Calculated properties

According to DFT (r2SCAN), EuThV2O8 (I-4m2) has a mean atomic volume of 15 A^3/atom.

At the DFT (r2SCAN) level, Sr2UTiS6 (C2/m) shows a mean atomic volume of 24 A^3/atom.

According to DFT (r2SCAN), LiAcO(TeO$_{3}$) (P2$_{1}$/m, no. 11) has a mean atomic volume of 15 A^3/atom.

At the r²SCAN+rVV10 level, Ag$_{3}$TeS$_{3}$Cl (R3m, no. 160) shows a mean atomic volume of 25 A^3/atom.

According to r²SCAN+rVV10, Tl₂CeSe₃ (No. 12) has a mean atomic volume of 30 A^3/atom.

According to DFT (r2SCAN), La$_{2}$YGa$_{4}$ (Immm, no. 71) has a mean atomic volume of 25 A^3/atom.

According to DFT (r2SCAN), La$_{2}$IrPd$_{3}$Ge$_{4}$ (P4mm, no. 99) has a mean atomic volume of 19 A^3/atom.

According to DFT (r2SCAN), Na5Ti2F13 (C2/m) has a mean atomic volume of 12 A^3/atom.